According to r²SCAN, V₇Ge₄ (space group P6₃/mmc, #194) has an enthalpy of formation of -0.31 eV atom⁻¹. At the r²SCAN+rVV10 level, Na₂AgAs (space group Cmcm, #63) shows an enthalpy of formation of -0.45 eV atom⁻¹. At the r²SCAN+U level, ZnV2O4(OH)2 (space group Pnma) shows an enthalpy of formation of -1.96 eV atom⁻¹. At the HSE level, AgZnGaS₃ (space group C222₁, #20) shows an enthalpy of formation of -0.74 eV atom⁻¹.